Calculated properties

At the PBEsol level, Ru substituting for Al at the Σ5 (310)[001] symmetric tilt grain boundary in IrAl with the CsCl structure (one solute atom per 0.85 nm²) (remark: not checked against measurements) shows an E_seg at the most stable segregation site, relative to a substitutional site in bulk IrAl (negative if bound) of -1.37 eV.